Q: What does transition-state theory on RPBE with r2SCAN+rVV10's prefactor give for a single Cu adatom at a close-packed step on Cu(100) with 50% Mg in the edge row, at every other site (remark: the same calculation in r2SCAN+rVV10 missed its lab check on barriers; the adatom is metastable, as it's lower once it enters or rearranges the surface; the added element's arrangement is assumed; the prefactor is assumed, and may be tenfold off)?
A: The exchange rate per path for step descent at 25 °C is 8.9e+07 s⁻¹, the exchange rate per path for step descent at 100 °C is 7.5e+08 s⁻¹, the exchange rate per path for step descent at 250 °C is 8.5e+09 s⁻¹ and the exchange rate per path for step descent at 400 °C is 3.3e+10 s⁻¹.